DFT results

formula, symmetry, system, functional, remark, result
β-lead(IV) oxide, -, +1.5% [100] uniaxial strain, SOGGA, "doubtful: the cells may differ in a second way, such as a distortion that only some of them made, so their differences needn't come from the stated change", lowest optical-branch frequency at the BZ center (negative for an imaginary mode) 72.43 cm⁻¹
In2Al3N5, #160, ε_biax = +2% in the (0001) plane, r2SCAN+D3(BJ), -, "strain energy E_s 11.19 meV per atom; average in-plane normal stress (+ tensile, − compressive) 7.077 GPa"